BaAlGeH (P3m1), -0.75% [0001] uniaxial strain | DFT (PBEsol) (remark: doubtful) | ⟨ε_∞⟩: 15.53 | n_avg (long-wavelength limit, mean over directions): 3.941
HgBe2S3 (P63mc) | RPBE | directionally averaged hole effective mass (harmonic mean): 0.559 m_0
Sb2Te3 (R-3m) | r²SCAN+D4 | enthalpy of formation: -0.13 eV/atom; vs experiment: formation enthalpy -56.5 kJ/mol (rhombohedral, 298 K)
Ta2O5 (Pmmn), -1.5% biaxial strain in the (100) plane | DFT (PBE) | largest Ta–ligand distance in the first coordination shell: 2.192 Å | relative change in the (100) interplanar spacing: 1.166 %
TiVS4 (P-3m1), -2.4% (0001) biaxial strain, out-of-plane dimension fixed | DFT (LDA) | net magnetic moment μ: 0.03 μB per atom
VNi3Te8, 2D form | DFT (LDA) (remark: not the ground state) | WF: 4.75 eV
Ta2WCN2 (Pm) | PET-MAD-S 1.6 (machine-learned potential) | B_0: 294 GPa
chalcostibite copper antimony disulfide, -0.8% isotropic strain within the (001) plane | DFT (PBE) | largest S–ligand distance in the first coordination shell: 2.608 Å | relative change in the (001) interplanar spacing: 0.711 %